Simulation summary

monoclinic HfO2, defect pair of magnesium replacing hafnium and carbon replacing oxygen, charge 0, spin 1, on the O site with 3 Hf at a mean 2.08 Å, about C1 symmetry, nucleus: Hf with 6 O at 2.03 to 2.28 Å and 1 C at 2.47 Å, 2.47 Å from the atom with the most spin by HSE06 (remark: the ground state is unsure; the isotropic part lacks core polarization) => ¹⁷⁷Hf principal hyperfine coupling constant (smallest in magnitude) 44.4 MHz, intermediate-magnitude principal value of the ¹⁷⁷Hf hyperfine tensor 44.6 MHz, hafnium-177 hyperfine interaction tensor eigenvalue farthest from zero 58.8 MHz